crystal  symmetry  case  theory  remark  result
amorphous Si₂N₂O substrate exposing 1.7 NH₂, 3.4 OH and 3.4 NH sites per square nanometer  -  reaction N-H* + Si2H6 → N-SiH3* + SiH4, 1.18 nm² cell  r2SCAN+rVV10  not checked against measurements; its edge-sharing tetrahedra may be unusually reactive; one patch of a glass that a learned potential made; the slab has a lower form  energy of the adsorbed products relative to the separated reactants -0.72 eV; energy of the separated products relative to the separated reactants -0.48 eV; E_des of the gaseous product 0.24 eV
isolated neutral K–Au atom pair  -  lowest electronic state found, relative to the separate atoms  scalar-relativistic Hartree-Fock  not checked against measurements  potential energy of interaction with the atoms 0.7 Å apart 684.0 eV; potential energy of interaction with the atoms 0.8 Å apart 407.8 eV; potential energy of interaction with the atoms 0.9 Å apart 250.4 eV; potential energy of interaction with the atoms 1 Å apart 159.2 eV; potential energy of interaction with the atoms 1.1 Å apart 104.0 eV; potential energy of interaction with the atoms 1.2 Å apart 69.12 eV
α-Al₂O₃  R3̄c, rhombohedral  C-on-O substitution (CO), charge -1, spin 1/2, about C2 symmetry, nucleus: O with 4 Al at 1.80 to 2.09 Å, 2.64 Å from the atom with the most spin, mean of 2 alike  HSE06  the sign means little, as η is near 1  e²qQ/h for ¹⁷O -1.96 MHz; quadrupolar asymmetry parameter ηQ 0.91
HCl/Ge(100)-(2×1)-Cl (one Cl bonded to each dimer atom)  -  coverage 0.78 per nm², intact  ωB97M-V//r2SCAN+rVV10  not checked against measurements  E_ads (negative for stable adsorption) -0.15 eV
Si(001)-(2×1)-H surface  -  reaction AsH3(g) + H* → AsH2* + H2(g) (exchange with a surface group; the two bonds swap partners) at a surface Si atom, 2.36 nm² cell  transition-state theory on rev-vdW-DF2//r2SCAN+rVV10  not checked against measurements  lg(r/s⁻¹) per free surface site, gas → TS, 1 Torr, 400 °C -9.9; lg(r/s⁻¹) per free surface site, gas → TS, 1 Torr, 600 °C -6.9; lg(r/s⁻¹) per free surface site, gas → TS, 1 Torr, 800 °C -5.0; lg(r/s⁻¹) per free surface site, gas → TS, 1 Torr, 1000 °C -3.6
gas-phase dissociative electron attachment e⁻ + Pd(allyl)2 → Pd(allyl)⁻ (rearranged) + allyl  -  -  PBE0-D3(BJ)//ωB97X-D3(BJ)  not checked against measurements  thermochemical threshold at 0 K 2.01 eV
amorphous InGaZnO₄  -  Zn atom (bonded to 4 O; 3.84 Å from the defect) at interstitial H (charge -1; as a hydroxyl; nearest metals Zn at 2.3 Å, Ga at 2.5 Å, Zn at 2.8 Å, Ga at 2.9 Å and Ga at 3.2 Å)  r2SCAN  not checked against measurements; a learned potential made the glass; it may ionize in a larger cell; metals trap two of the electrons, and in HSE06 such forms are almost never as stable as charge +1; includes a lasting rearrangement of the glass; without the cell's charged background, about 0.2 eV higher per unit of positive charge; with the core hole its sign may differ  initial-state Zn 1s core-level shift (CLS) from the mean Zn binding energy in the defect-free film 0.42 eV; initial-state Zn 1s core-level binding energy shift relative to the same atom in the defect-free structure 0.30 eV
reaction Al(CH3)2(Cp)* → Al(CH3)(Cp)* + CH3* on Al/Sc-terminated Al3Sc(111)  -  -  optB88-vdW//rev-vdW-DF2  the same calculation in rev-vdW-DF2 missed its lab check  Ea from the adsorbed reactant 0.46 eV; ETS − E(gas-phase reactant) -0.95 eV
bare anatase TiO2(101)  -  etch step CCl4(g) → CCl3 (near the surface, with no covalent bond to it) + Cl (on 1 Ti), where the CCl3 is held as a cation (CCl4 breaking its C-Cl bond), 1.16 nm² cell  r2SCAN+rVV10  the saddle may be that of another motion  q_Bader(Ti, reacting atom) at the TS 2.32 e; q_Bader(O, reacting atom) at the TS -1.08 e; q_Bader(C, reacting atom) at the TS 0.48 e; q_Bader(Cl, reacting atom) at the TS -0.65 e
Si substituting for one Ti atom at a depth of 4.2 Å in Al-terminated γ-TiAl(110)  -  indices of the four-atom cell  rev-vdW-DF2  this method missed its lab check on pure metals  formation energy of substitutional Si on the Ti site (referenced to the elemental solids) 0.01 eV
Ti at the coincidence interface of Mo(110) with Ta-terminated WC-type TaN(0001)  -  one solute atom per 1.05 nm², matched at 15:14 surface cells, rotated by 0.4°, TaN strained by 1.4% and -0.7%  RPBE  not checked against measurements; an idealized interface, with no sites tried inside the TaN  E_seg at the most favorable segregation site, relative to a substitutional site in bulk Mo (negative if bound) 0.12 eV
gas-phase reaction Sb(NEtMe)3 → Sb(NEtMe)2 + NEtMe  -  -  PBE0-D3(BJ)  -  interatomic distance from antimony to the nitrogen atom of the leaving ligand in the reactant 2.042 Å; total Wiberg-Mayer bond order to the leaving ligand 0.79; reciprocal of the compliance constant of the bond that breaks 249 N/m; q_Bader(leaving ligand) in the reactant -0.53 e; vertical electronic dissociation energy (unrelaxed fragments) 256 kJ/mol